Computed values

N₆RuTi₃Zr₂ (space group C2/m), (0 1 0) surface plane, 9.2 Å slab by r2SCAN+D3(BJ) -> density of electronic states g(E) within roughly 0.2 eV on either side of the Fermi level 0.610 states/eV per atom